Simulation summary

Formula & Space group & Case & Theory & Remark & Surface energy [J/m2] \\
\hline
AgPSe & Pnma & (100) surface, 12.3 Å film & HISS+SOC & doubtful: it includes the strain energy of another functional's geometry & 0.19 \\
BaLi$_2$GeO$_4$ & I-42m & (100) surface, thickness t = 13.4 Å & HISS+SOC & doubtful: it includes the strain energy of another functional's geometry & 0.85 \\